Si5O(PO4)6 (R-3), Al incorporated on the Si sublattice (Al_Si), 6c lattice site at (0, 0, 0.43) in reduced coordinates; r²SCAN with HSE06 band edges (remark: further charges may be stable); emission linewidth at 300 K for electron capture by the 0 charge state 0.95 eV
CsPrS2 (R-3m), antisite Cs on the Pr sublattice (Cs_Pr); r²SCAN+rVV10 with HSE06 band edges (remark: further charges may be stable); emission linewidth at 300 K for electron capture by the -1 charge state 0.40 eV
CaInF5 (C2/c), Li incorporated on the Ca sublattice (Li_Ca); r²SCAN with HSE06 band edges (remark: further charges may be stable); emission linewidth at 300 K for electron capture by the 0 charge state 0.85 eV
Si2SeS3 (Cm), missing Se atom (v_Se); r²SCAN+rVV10 with HSE06 band edges; 300 K emission peak width (FWHM) for capture of a VBM hole by the -1 charge state 0.48 eV